Computed values

Within transition-state theory on optB88-vdW//r2SCAN+rVV10 (no better than guessing on published processes), the initial uptake of MoO2Cl2 after the inhibitor butanal (100 Pa; a full layer wherever it stays) on bare Mo(110) vs. hydroxylated m-ZrO2(-111), σ(μ-OH) = 4.5 nm⁻² (P_prec = 10 Pa) (remark: r2SCAN+rVV10 missed its lab check on sticking probabilities; first steps on ideal surfaces, not a film's selectivity; the limits are for a further step that takes 1 s or no time; this approach missed its lab check on selectivity; uptake on Mo(110) is rough; uptake on ZrO2 is rough) is found to have a lower estimate of log10 of the relative uptake rate, Mo(110) vs. ZrO2, at T = 550 °C of -11.2 and an upper limit of log10(R_Mo(110)/R_ZrO2) for uptake at 550 °C of -9.0.